Calculated properties

Calculations on monoclinic Li<sub>3</sub>TaNb<sub>2</sub>O<sub>9</sub> (Cm) with GGA-PBEsol yield a formation energy of -2.62 eV per atom.